Simulation summary

Within PET-OMat-S (machine-learned potential), Hg3Sb [Pmmm] (at 8 GPa) (remark: doubtful: it relaxed to a cell whose proportions differ from the given one's by over 8%) is found to have a cell volume per atom of 22.9 Å3/atom.
zincblende indium monoarsenide (+2.25% biaxial strain in the (110) plane) was studied in PBE, where its lowest ω_opt(Γ) (< 0 if imaginary) equals 189.3 cm-1.